Within HSE06 on r2SCAN+rVV10 geometries, O-deficient, In-doped monoclinic ZrO2 (P21/c), 12.5% of cation sites holding In and 3.12% of O sites empty for charge neutrality (no applied stress, one SQS realization with cell contents Zr28In4O62) (remark: not checked against measurements) is found to have a calculated bandgap energy (counting any defect levels) of 5.05 eV. antipolar orthorhombic (Pbca) Hf0.5Zr0.5O2 doped with 6.25 cat.% Te (no applied stress, one SQS realization with cell contents Hf15Zr15Te2O64) was studied in HSE06 on r2SCAN+rVV10 geometries (remark: not checked against measurements), where its calculated bandgap energy (counting any defect levels) equals 4.38 eV. hexagonal GaN (layered, sheets fixed flat) with an average Sc cation-site occupancy of 41.7% and the dopants in successively filled adjacent layers perpendicular to c (variable-cell relaxation to zero stress, Ga28Sc20N48 supercell) was studied in r2SCAN+rVV10 (remark: the same calculation in HSE06 missed its lab check), where its calculated bandgap energy (counting any defect levels) equals 2.29 eV. polar orthorhombic (Pca21) ZrO2 with Sc on 12.5% of the cation sites and F on 6.25% of the anion sites (stress-free, one quasi-random Zr28Sc4O60F4 cell, uniform polarization reversal with the polar and spacer layers swapping roles) was studied in HSE06 on r2SCAN+rVV10 geometries, where its calculated bandgap energy (at the transition state) equals 5.66 eV. a 180° domain wall on the (100) plane of Pca2_1 ZrO2 (under -2% biaxial strain in the plane perpendicular to the polar axis, tetragonal pattern retained, polar layers displaced by ½ unit cell) was studied in HSE06 on r2SCAN+rVV10 geometries (remark: not checked against measurements), where its calculated bandgap energy (of a single domain, on the supercell's k-mesh) equals 5.50 eV, its calculated bandgap energy (with the walls, on the supercell's k-mesh) equals 5.48 eV, its VBM position relative to the single-domain VBM equals 0.04 eV and its change in conduction band minimum from the single-domain value equals 0.03 eV. Hf0.5Zr0.5O2 (Pca2₁) doped with Ce at 6.25% of the cation sublattice ((111)-oriented film at -3% biaxial strain, single Hf15Zr15Ce2O64 special quasirandom structure) was studied in HSE06 on r2SCAN+rVV10 geometries (remark: not checked against measurements), where its calculated bandgap energy (counting any defect levels) equals 4.14 eV. Within HSE06 on r2SCAN+rVV10 geometries, ZrO2 (Pca2₁) doped with Ce at 6.25% of the cation sublattice (film orientation (001), -3% biaxial strain, single quasi-random Zr30Ce2O64 supercell, lowest unconstrained path located for switching 32 formula units) is found to have a calculated bandgap energy (at the transition state) of 4.09 eV. antipolar orthorhombic (Pbca) ZrO2 with Y on 6.25% of the cation sites and F on 3.12% of the anion sites (stress-free, one quasi-random Zr30Y2O62F2 cell) was studied in HSE06 on r2SCAN+rVV10 geometries (remark: not checked against measurements), where its calculated bandgap energy (counting any defect levels) equals 5.45 eV. Within r2SCAN meta-GGA, monoclinic (P21/c) Hf0.5Zr0.5O2 with Gd on 12.5% of the cation sites, Ge on 6.25% of the cation sites and compensating vacancies on 3.12% of the O sites (stress-free, one quasi-random Hf13Zr13Gd4Ge2O62 cell) (remark: not checked against measurements; 4f levels left out) is found to have a calculated bandgap energy (counting any defect levels) of 4.10 eV. Ge+Ti co-substituted Hf0.5Zr0.5O2 with the tetragonal P42/nmc structure (cation-site fractions: 6.25% Ge, 6.25% Ti) (no applied stress, one SQS realization with cell contents Hf14Zr14Ge2Ti2O64) was studied in HSE06 hybrid DFT (remark: not checked against measurements; the tetragonal cell is distorted, and is tetragonal only on average), where its calculated bandgap energy (counting any defect levels) equals 4.86 eV. Within HSE06 on r2SCAN+rVV10 geometries, rocksalt AlN co-doped with 8.33% Zn on the cation sublattice and 8.33% O on the anion sublattice (no applied stress, one SQS realization with cell contents Al44Zn4N44O4) (remark: this method missed its lab check) is found to have a calculated bandgap energy (counting any defect levels) of 5.68 eV. Within r2SCAN+rVV10, Si-doped wurtzite Al0.75Sc0.25N with Si on 18.8% of cation sites and charge-compensating vacancies on 6.25% of cation sites (no applied stress, one SQS realization with cell contents Al24Sc12Si9N48) (remark: the same calculation in HSE06 missed its lab check) is found to have a calculated bandgap energy (counting any defect levels) of 2.90 eV. Within r2SCAN+rVV10, a 180° domain wall on the (100) plane of Pca2_1 HfO2 (with the tetragonal pattern reversed and the polar layers in register, at -3% biaxial strain across the polar axis) (remark: not checked against measurements) is found to have a calculated bandgap energy (of a single domain, on the supercell's k-mesh) of 4.89 eV, a calculated bandgap energy (with the walls, on the supercell's k-mesh) of 4.72 eV, a VBM position relative to the single-domain VBM of 0.07 eV and a change in conduction band minimum from the single-domain value of -0.10 eV. SrTiO3 (perovskite, 8 f.u. cell, 2 Sn in place of Ti) (one quasi-random cell, stress-free, space group Cmc21) was studied in HSE06 on r2SCAN+rVV10 geometries (remark: not checked against measurements; its symmetry isn't settled), where its calculated bandgap energy equals 3.68 eV. rutile TiO2 with 2 Al for Ti and 1 O vacancy in 8 formula units (lowest arrangement found, (110) film strained 50% of the way to the lattice of SnO2, space group P1) was studied in HSE06 on r2SCAN+rVV10 geometries (remark: not checked against measurements), where its calculated bandgap energy equals 3.81 eV. perovskite LaAlO3 ((001) film at +1% biaxial strain, space group Imma) was studied in HSE06 on r2SCAN+rVV10 geometries (remark: not checked against measurements), where its calculated bandgap energy equals 5.02 eV. Si-doped wurtzite Al0.67Sc0.33N with Si on 12.5% of cation sites and charge-compensating vacancies on 4.17% of cation sites (no applied stress, one SQS realization with cell contents Al24Sc16Si6N48) was studied in HSE06 on r2SCAN+rVV10 geometries (remark: this method missed its lab check), where its calculated bandgap energy (counting any defect levels) equals 3.53 eV. Ca/V co-doped rocksalt AlN with 33.3% Ca and 16.7% V on the cation sites (no applied stress, one SQS realization with cell contents Al24Ca16V8N48) was studied in HSE06 on r2SCAN+rVV10 geometries (remark: this method missed its lab check), where its calculated bandgap energy (counting any defect levels) equals 2.20 eV. Within HSE06 on r2SCAN+rVV10 geometries, wz-AlN:Mg,Zr with 16.7% Mg and 16.7% Zr as percentages of all cation sites ((0001)-oriented film at 0% biaxial strain, single Al32Mg8Zr8N48 special quasirandom structure) (remark: this method missed its lab check) is found to have a calculated bandgap energy (counting any defect levels) of 3.16 eV. Within HSE06 on r2SCAN+rVV10 geometries, wurtzite-structure AlN with 50% of its cation sites occupied by Sc ((0001)-oriented film at -1% epitaxial strain, biaxial, one Al24Sc24N48 special quasirandom structure, uniform switching through the hexagonal layered (h-BN-type) phase) is found to have a calculated bandgap energy (at the transition state) of 2.00 eV. Within HSE06 on r2SCAN+rVV10 geometries, antipolar orthorhombic (Pbca) ZrO2 with Y on 12.5% of the cation sites and compensating vacancies on 3.12% of the O sites, with the dopants filling adjacent cation planes in turn, normal to the polar phase's a axis (variable-cell relaxation to zero stress, Zr28Y4O62 supercell) (remark: not checked against measurements) is found to have a calculated bandgap energy (counting any defect levels) of 5.25 eV. Within HSE06 on r2SCAN+rVV10 geometries, h-BN-like GaN with 25% Lu substitution on the cation sublattice, layers constrained to be planar (no applied stress, one SQS realization with cell contents Ga36Lu12N48) (remark: this method missed its lab check) is found to have a calculated bandgap energy (counting any defect levels) of 2.32 eV. Be-doped rock-salt MgO (1 Be replacing Mg in 16 formula units) ((111) thin film, -1% in-plane biaxial strain, Cm symmetry) was studied in DD-PBE0 on r2SCAN+rVV10 geometries (remark: not checked against measurements), where its calculated bandgap energy equals 8.04 eV. Within HSE06 on r2SCAN+rVV10 geometries, tetragonal (P42/nmc) Hf0.5Zr0.5O2 with Ti on 37.5% of the cation sites (stress-free, one quasi-random Ti12Hf10Zr10O64 cell) (remark: not checked against measurements; the tetragonal cell is distorted, and is tetragonal only on average) is found to have a calculated bandgap energy (counting any defect levels) of 4.55 eV.